{"compound": "V_O near the a-HfO2/a-Al2O3 interface", "system": "0.9 Å into the a-Al2O3 from interface 1", "method": "TASK", "remark": "one site in one model; a metastable level in HSE06; a lower structure may be missing; the same calculation in HSE06 missed its lab check", "ε(+2/+1) − E_VBM, a-HfO2 [eV]": 3.58}
{"compound": "V_O + 2 H near the a-HfO2/a-SiO2 interface", "system": "5.5 Å into the a-HfO2 from interface 1", "method": "TASK", "remark": "one site in one model; a metastable level in HSE06; the passivant doesn't stay bonded at the defect; the same calculation in HSE06 missed its lab check", "ε(+4/+3) − E_VBM, a-HfO2 [eV]": 3.56, "ε(+3/+2) − E_VBM, a-HfO2 [eV]": 1.21}
{"compound": "interstitial H close to the interface of HfO2 on the In-terminated (001) surface of InP", "system": "1.3 Å into the InP from interface 2, the lower cation-terminated (001) face of InP against HfO2, bonded to 1 O at charge +1, bonded to 1 Hf + 1 In at charge -1", "method": "hybrid DFT (HSE06)", "remark": "one site in one model; one charge is only metastable; its depth differs with its charge; this method missed its lab check", "ε(+1/-1) − E_VBM, a-HfO2 [eV]": 3.54, "trap depth below the conduction band of amorphous HfO2, +1/-1 transition [eV]": 2.01}
{"compound": "interstitial H near the interface of HfO2 on In-terminated InAs(001)", "system": "1.8 Å into the InAs from interface 1, the upper cation-terminated (001) face of InAs against HfO2, bonded to 1 O at charge +1, bonded to 1 In at charge -1", "method": "hybrid DFT (HSE06)", "remark": "one site in one model; one charge is only metastable; its depth differs with its charge; this method missed its lab check", "ε(+1/-1) − E_VBM, a-HfO2 [eV]": 3.83, "trap depth below the conduction band of amorphous HfO2, +1/-1 transition [eV]": 1.72}